First-principles data

[r2SCAN] molybdenum cobalt boride (Mo₃CoB₃) in No. 63, (100) slab, terminated by Mo₃CoB₃ over Mo₃CoB₃: E_surf = 4.05 J m-2